DFT results

- complex formed between RuH₂(PF₃)₄ and CH₃ prior to the gas-phase abstraction yielding RuH(PF₃)₄ and CH₄, spin doublet: PW6B95-D3(BJ)//ωB97X-D3(BJ) (remark: not checked against measurements) enthalpy relative to the separated reactants at 298 K -4.9 kJ mol⁻¹
- complex formed between RhH(PF₃)₄ and OH prior to the gas-phase abstraction yielding Rh(PF₃)₄ and H₂O, spin doublet: PW6B95-D3(BJ)//ωB97X-D3(BJ) (remark: not checked against measurements) enthalpy relative to the separated reactants at 298 K -6.6 kJ mol⁻¹